Computed values

## UTiTe3 [Cmcm]
DFT-PBE results
volume: 27.9 Å³ per atom

## Co2PdS3 [P4_2/mmc]
r2SCAN+rVV10 results
computed band gap: 0.45 eV

## CsFeZnAs2 [P4/nmm]
DFT-r2SCAN results
density: 5.35 g/cm³
energy above competing phases: 14 meV/atom
cohesive energy: 2.93 eV/atom
states at Fermi level: 0.30 per eV per atom

## GdCo3Ni2 [P6/mmm]
DFT-r2SCAN results
bulk modulus: 140 GPa

## Mn2CrO4 spinel [Fd-3m], double counting: following, kelvin: 600
PBEsol+DMFT at 600 K with no U on the anions, paramagnetic results
paramagnet's gap by DMFT: 0.8 eV
paramagnet's largest lasting local moment along one axis by DMFT: 4.7 μB
largest instantaneous local moment along one axis by DMFT: 4.74 μB

## LaFe5O12 [P-31m]
DFT-r2SCAN results
formation energy: -1.72 eV per atom

## CsAl(SO4)2 [P-3m1]
DFT-r2SCAN results
density: 3.15 g/cm³
energy above competing phases: 30 meV/atom
cohesive energy: 4.78 eV/atom

## BaCuN [P4_2/mmc]
DFT-r2SCAN results
formation energy: -0.39 eV per atom